Sc5Si2Te (Fmmm, no. 69); DFT (r2SCAN); density of electronic states g(E) within roughly 0.4 eV on either side of the Fermi level 1.131 states/eV per atom
Hf3Pd2CuZn3 (P-62m, no. 189); DFT (PBEsol); density of electronic states g(E) within roughly 0.4 eV on either side of the Fermi level 0.602 states/eV per atom
tetragonal Fe2B, Ge_Fe, 1 in every 16 substituted; hybrid DFT (HSE06); density of electronic states g(E) within roughly 0.4 eV on either side of the Fermi level 0.282 states/eV per atom; spin polarization near the Fermi level -20.94 %; total spin moment per cell 38.84 Bohr magnetons; max. atomic spin moment m_s 2.917 Bohr magnetons
TaTe5 (Cmcm, no. 63); rVV10; density of electronic states g(E) within roughly 0.4 eV on either side of the Fermi level 0.538 states/eV per atom; isotropic shear modulus μ (Hill approximation) 10.68 GPa; Young's modulus E in the Hill approximation 28.41 GPa; ν_H 0.330
TaW4Mo (P2_1/m, no. 11), Sc_Ta, 1 in every 4 substituted; rev-vdW-DF2; density of electronic states g(E) within roughly 0.4 eV on either side of the Fermi level 0.464 states/eV per atom
VRh3 (Pm-3m, no. 221); optB86b-vdW; density of electronic states g(E) within roughly 0.4 eV on either side of the Fermi level 0.775 states/eV per atom
YNbAsO (P4/nmm); mTASK; density of electronic states g(E) within roughly 0.4 eV on either side of the Fermi level 0.387 states/eV per atom
BaIrGaO6 (P312, no. 149), neutral H_i, 27-site supercell; DFT (r2SCAN); density of electronic states g(E) within roughly 0.4 eV on either side of the Fermi level 0.497 states/eV per atom
Sc4BiTe3 (I4/mmm), Mn substituting for Bi, 1 in 4; DFT (r2SCAN); density of electronic states g(E) within roughly 0.4 eV on either side of the Fermi level 0.561 states/eV per atom
AgCu3Zn4 (P4/mmm, no. 123), neutral V_Zn, 32-site supercell; r2SCAN+SOC; density of electronic states g(E) within roughly 0.4 eV on either side of the Fermi level 0.256 states/eV per atom
Ti2VCN2 (I4mm, no. 107), O_C, 1 in every 5 substituted; PBEsol+U; density of electronic states g(E) within roughly 0.4 eV on either side of the Fermi level 0.268 states/eV per atom; spin polarization near the Fermi level -5.61 %; total spin moment per cell 8.774 Bohr magnetons; max. atomic spin moment m_s 1.923 Bohr magnetons
Pt3Ag2 (P1, no. 1), Li_Ag (site 3 of 4), 1 in every 12 substituted; r2SCAN+rVV10; density of electronic states g(E) within roughly 0.4 eV on either side of the Fermi level 0.765 states/eV per atom
YScSe2 (R-3m, no. 166); AM05; density of electronic states g(E) within roughly 0.4 eV on either side of the Fermi level 0.572 states/eV per atom
Sr2MgRhO6 (R-3), Na substituting for Sr, 1 in 6; PBEsol+SOC (remark: not the ground state; doubtful); density of electronic states g(E) within roughly 0.4 eV on either side of the Fermi level 0.553 states/eV per atom; total spin moment per cell 1.931 Bohr magnetons; max. atomic spin moment m_s 0.940 Bohr magnetons; largest orbital moment magnitude on any atom 0.020 Bohr magnetons
Ag2Ga3Al6 (R-3m, no. 166), Hg_Ga (site 1 of 2), 1 in every 12 substituted; DFT (PBEsol); density of electronic states g(E) within roughly 0.4 eV on either side of the Fermi level 0.354 states/eV per atom
VSi2 (P3212), Co substituting for Si, 1 in 18; hybrid DFT (HSE06); density of electronic states g(E) within roughly 0.4 eV on either side of the Fermi level 0.332 states/eV per atom
Zr4ZnGa (I422), neutral Zr interstitial, 24-atom cell; DFT (LDA); density of electronic states g(E) within roughly 0.4 eV on either side of the Fermi level 0.885 states/eV per atom
V4Ni3 (P6/mmm, no. 191); DFT (r2SCAN); density of electronic states g(E) within roughly 0.4 eV on either side of the Fermi level 1.030 states/eV per atom
FeN2 (Pnnm), Zn substituting for Fe, 1 in 8; DFT (PBEsol); density of electronic states g(E) within roughly 0.4 eV on either side of the Fermi level 0.716 states/eV per atom
A15 W, Zn_W (12-fold site), 1 in every 32 substituted; DFT (LDA); density of electronic states g(E) within roughly 0.4 eV on either side of the Fermi level 0.471 states/eV per atom
Pd3Pb2Te2 (Pmmn, no. 59), Mo_Pd (9-fold site), 1 in every 12 substituted; DFT (PBEsol); density of electronic states g(E) within roughly 0.4 eV on either side of the Fermi level 0.458 states/eV per atom
Ti2Se3 (R-3, no. 148), Sn_Ti (site 3 of 3), 6.25% Sn-doped; DFT (PBEsol); density of electronic states g(E) within roughly 0.4 eV on either side of the Fermi level 0.630 states/eV per atom
Be17Hf2 (R-3m, no. 166); DFT (r2SCAN); density of electronic states g(E) within roughly 0.4 eV on either side of the Fermi level 0.149 states/eV per atom
Y3InO (P6_3/mmc, no. 194), La_Y, 8.33% La-doped; hybrid DFT (HSE06); density of electronic states g(E) within roughly 0.4 eV on either side of the Fermi level 0.718 states/eV per atom
SrY4Se5 (R-3m, no. 166); rMS-RPBEl; density of electronic states g(E) within roughly 0.4 eV on either side of the Fermi level 0.400 states/eV per atom
Mo2Si3C5 (Imm2); DFT (LDA); density of electronic states g(E) within roughly 0.4 eV on either side of the Fermi level 0.359 states/eV per atom
V4GeSe8 (F-43m, no. 216), Sb_Ge, 1 in every 4 substituted; DFT (LDA) (remark: doubtful: the result may owe much to the strain of another method's geometry); density of electronic states g(E) within roughly 0.4 eV on either side of the Fermi level 0.545 states/eV per atom; spin polarization near the Fermi level 37.11 %; total spin moment per cell 25.9 Bohr magnetons; max. atomic spin moment m_s 2.049 Bohr magnetons
Ta4AlB10 (P6/mmm, no. 191); HSE12s; density of electronic states g(E) within roughly 0.4 eV on either side of the Fermi level 0.213 states/eV per atom
Ca2Cu4AlGe3 (P-4m2, no. 115), neutral Al_Cu (site 3 of 3), 30-site supercell; hybrid DFT (HSE06) (remark: doubtful); density of electronic states g(E) within roughly 0.4 eV on either side of the Fermi level 0.280 states/eV per atom
NbRh2Cu (P4/mmm); DFT (r2SCAN); density of electronic states g(E) within roughly 0.4 eV on either side of the Fermi level 0.301 states/eV per atom
Ca2MgCu3Sn4 (C222, no. 21), Hf_Ca, 1 in every 6 substituted; optPBE-vdW; density of electronic states g(E) within roughly 0.4 eV on either side of the Fermi level 0.348 states/eV per atom
Sc5Ti3N8 (R-3m, no. 166), In_Sc (site 3 of 3), 1 in every 10 substituted; hybrid DFT (HSE06); density of electronic states g(E) within roughly 0.4 eV on either side of the Fermi level 0.217 states/eV per atom